PBEsol run on orthorhombic hafnium niobium tungsten nitride (HfNb2WN4) [Pmm2] finished: atomic volume = 10.5 A^3/atom
optB88-vdW run on monoclinic indium gallium aluminum phosphide (InGaAl2P4) [Pm] finished: atomic volume = 22.5 A^3/atom
PBEsol run on Na2H2OS [Pm] finished: atomic volume = 13.9 A^3/atom
rigid-ion Morse (force field) run on monoclinic ordered Ge0.25Si0.75O2 [C2/m], -1.6% biaxial strain in the (001) plane finished: atomic volume = 8.5 A^3/atom